Computed values

PBE0-D3(BJ)//ωB97X-D3(BJ) predicts that the gas-phase protolysis Mo(CH2CHCH2)Cp(CO)2 + HCOOH → Mo(CH2CHCH2)(HCOO)(CO)2 + CpH (remark: the same calculation in ωB97M-V missed its lab check on transition metals' reaction enthalpies) has an enthalpy change of the reaction at 298 K of 113.4 kJ/mol.
PBE0-D3(BJ)//ωB97X-D3(BJ) gives the gas-phase dissociative electron attachment e⁻ + Zn(CH2tBu)Cl → ZnCl + CH2tBu⁻ (remark: not checked against measurements) a thermochemical reaction threshold ΔE(0 K) of 3.01 eV.